* Sr3Al2As4 (#15): r2SCAN meta-GGA formation energy -1.17 eV atom⁻¹
* Hf4N5(001) slab (#87): r2SCAN meta-GGA (remark: on (001), next to Hf and N) r2SCAN H2* dissociation barrier 0.48 eV, r2SCAN H2(g) dissociative chemisorption barrier 0.36 eV, EFS(H2 dissociation, adjacent fragments, r²SCAN) -0.13 eV, ETS(H2 dissociation, r²SCAN) 0.36 eV
* CrSb7As24Te48 (Cm): r2SCAN+rVV10 (remark: the magnetic order is undecided) magnetic moment 0.04 μB/atom
* Ti4N (#65), dilute Ir impurity: r2SCAN meta-GGA iridium heat of solution -0.63 eV, enthalpy of solution of Ir at saturation 1.83 eV, Ir solute misfit volume ΔV -4.6 Å^3
* KLuZnSe3(011) slab (#63): r2SCAN meta-GGA surface energy γ 0.41 J/m^2
* chalcopyrite AgAlS2 (I-42d): r2SCAN meta-GGA G 21 GPa, Young's modulus (Y) 56 GPa
* Nd5Se4(10-17) slab (#166): r2SCAN meta-GGA (remark: perhaps lowered by a distortion) surface energy γ 0.54 J/m^2
* AgCuP2S2 (#11): r2SCAN meta-GGA formation energy -0.22 eV atom⁻¹
* InSb2Se (#2): r2SCAN+rVV10 formation energy -0.26 eV atom⁻¹
* Pt11GaS24 (R-3): rev-vdW-DF2 density ρ 7.63 g cm⁻³, energy above the lowest-energy combination of other phases 7 meV/atom, density of states at the Fermi energy 0.16 per eV per atom
* TaNb3Se2 (#12): r2SCAN meta-GGA G 62 GPa, Young's modulus (Y) 161 GPa
* K3BiTe3 (#198): r2SCAN+rVV10 calculated band gap Eg 1.75 eV
* ZnBe3Te4 (#121): HSE06 hybrid DFT volume per atom 23.9 Å³ per atom
* CdAl4O7 (C2/c): a calculation of effective masses (r2SCAN on HSE06's structure, without spin-orbit coupling) (remark: or more) hole effective mass in the heaviest direction 50 m0
* TlAgTe (Pnma), (112) surface: r2SCAN+rVV10 surface energy γ 0.44 J/m^2
* Co3NiSi8 (#221), dilute Sn impurity: r2SCAN meta-GGA tin heat of solution 1.49 eV, enthalpy of solution of Sn at saturation 1.49 eV, Sn solute misfit volume ΔV 10.4 Å^3